Calculated properties

With r²SCAN, we obtain for RbLi2F3 [I4/mmm] a static dielectric constant of 8. Calculations on Na5CuO2Te [P4/mmm] with GGA-PBEsol yield a static dielectric constant of 8. With r²SCAN, we obtain for InGaAlAs3 [#9] (remark: doubtful) a static dielectric constant of 13. Calculations on lithium arsenate [#121] with r²SCAN yield a static dielectric constant of 6.